DFT results

* α-quartz silicon(IV) oxide, Ir_Si defect, charge 0, spin 3/2, about C1 symmetry, nucleus: O with 2 Si at 1.60 to 1.61 Å, 4.1 Å from the atom with the most spin: DFT-HSE06 principal component of A(¹⁷O) with the smallest absolute value -0.22 MHz, principal component of A(¹⁷O) with the second-largest magnitude -0.42 MHz, oxygen-17 hyperfine interaction tensor eigenvalue farthest from zero -2.50 MHz, core-polarization contribution to the ¹⁷O isotropic hyperfine coupling constant 0.54 MHz
* monoclinic HfO2 (space group P21/c), interstitial Au, charge 0, spin 1/2, about C1 symmetry, nucleus: O with 3 Hf at 2.15 to 2.31 Å and 1 Au at 2.17 Å, 2.17 Å from the atom with the most spin: DFT-HSE06 (remark: this charge is never the stable one) principal component of A(¹⁷O) with the smallest absolute value -12.6 MHz, principal component of A(¹⁷O) with the second-largest magnitude -13.1 MHz, oxygen-17 hyperfine interaction tensor eigenvalue farthest from zero -50.0 MHz, core-polarization contribution to the ¹⁷O isotropic hyperfine coupling constant 10.1 MHz